Simulation summary

BiSbSe2Te [R3m], sheet, 1 layer
functional: r2SCAN+rVV10
mean electron effective mass: 0.11 electron masses

WMoCa2O8 [I-4]
functional: LDA
remark: doubtful
mean electron effective mass: 4.28 electron masses

Al2GaInS6 [R3]
functional: PBEsol
mean electron effective mass: 0.15 electron masses

NbTaLiNaO6 [R3]
functional: PBE
mean electron effective mass: 1.20 electron masses

BiSbAs2O10 [P-1]
functional: PBEsol
mean electron effective mass: 0.61 electron masses

PbCsBr2Cl [P4/mmm]
functional: PBEsol
mean electron effective mass: 0.20 electron masses

Hg2As3I [C2/c]
functional: PBE
mean electron effective mass: 0.14 electron masses

Sn3SiO8 [C2]
functional: LAK
mean electron effective mass: 0.45 electron masses

Mo3WS8 [Cm]
functional: r2SCAN+rVV10
mean electron effective mass: 0.73 electron masses

PbInI3 [Cmcm]
functional: PBE
mean electron effective mass: 0.37 electron masses

Cd10SeSTe8 [Pm]
functional: PBE
remark: doubtful: it relaxed to a cell whose proportions differ from the given one's by over 8%
mean electron effective mass: 0.05 electron masses

Ga3InP3Sb [P1]
functional: revTPSS
mean electron effective mass: 0.08 electron masses

β-vanadium pentoxide, 2D slab, 2 layers
functional: r2SCAN
mean electron effective mass: 0.75 electron masses

ScInO3 [R32]
functional: r2SCAN
mean electron effective mass: 0.37 electron masses

InGaSc2O6 [Cm]
functional: PBE
mean electron effective mass: 0.38 electron masses

ZnCdMg2O4 [R-3m]
functional: PBE+D3(BJ)
mean electron effective mass: 0.25 electron masses

Al2In3BN6 [P31m]
functional: PBE
mean electron effective mass: 0.14 electron masses

Al3PAs2 [I-4m2]
functional: PBEsol
remark: doubtful
mean electron effective mass: 0.32 electron masses

SiGe3O8 [C2]
functional: r2SCAN
mean electron effective mass: 0.49 electron masses

InScN2 [R-3m]
functional: PBE
mean electron effective mass: 0.73 electron masses

rhombohedral germanium selenide, 2D slab, 2 layers
functional: rev-vdW-DF2
mean electron effective mass: 0.32 electron masses

CdMgAlGa3O8 [R3m]
functional: LDA
mean electron effective mass: 0.28 electron masses

In3AlHg2Se8 [C2]
functional: PBE+D3
mean electron effective mass: 0.10 electron masses

W2SSe3 [P2/m], sheet, 1 layer
functional: PBE
mean electron effective mass: 0.45 electron masses